Simulation summary

PET-MAD-S 1.6 (machine-learned potential) predicts that α-GeTe (112̄0) (R3m, rhombohedral) (slab thickness = 12.7 Å) has a surface energy γ of 0.31 J m-2.